Calculated properties

zirconium disilicide (space group Cmcm), Al_Si, the lowest of the inequivalent sites, rich limits set by the pure elements or spontaneous vacancies, ignoring other compounds; PBEsol on r2SCAN geometries (remark: not checked against measurements); heat of solution of bulk aluminum at the Zr-rich limit: -1.07 eV; heat of solution of bulk aluminum at the Si-rich limit: 0.07 eV
Mo3Al (space group Pm-3n), Ar at a vacancy trap on the Mo sublattice, Ar next to 6 Mo and 4 Al, including the vacancy's formation, Ar taken from Ar gas, removed Mo referred to the pure element; r²SCAN (remark: not checked against measurements); solution energy without ZPE correction: 9.43 eV; heat of solution with zero-point correction: 9.47 eV